Within rev-vdW-DF2, an adlayer of atomic N on Ru(10-11) (0.93 nm² cell) is found to have a work function Φ at 1.1 nm⁻² of 5.24 eV, a mean net charge per adsorbate from Bader analysis, coverage 1.1 per nm² of -0.94 e, a work function Φ at 4.3 nm⁻² of 5.50 eV, a mean net charge per adsorbate from Bader analysis, coverage 4.3 per nm² of -0.91 e, a work function Φ at 7.6 nm⁻² of 5.88 eV and a mean net charge per adsorbate from Bader analysis, coverage 7.6 per nm² of -0.86 e.